First-principles data

hexagonal Ru [P63/mmc], cleavage fracture on a (0001) plane decorated with Ta_Ru substitutional defects, 15.79 Ta atoms/nm² (1 per primitive in-plane cell), charge-neutral supercell, cleaved between atomic layers 2.13 Å apart
functional: PBEsol on rescaled r2SCAN geometries
remark: not checked against measurements; may be of another magnetic state
rigid ΔW_sep per Ta atom (doped minus pure crystal): -0.06 eV
critical stress σc for rigid cleavage, estimated at the r²SCAN peak-stress opening: 40.0 GPa
peak traction change Δσ_max/σ_max,0 relative to the pure crystal (estimated at the r²SCAN peak opening): -2.8 %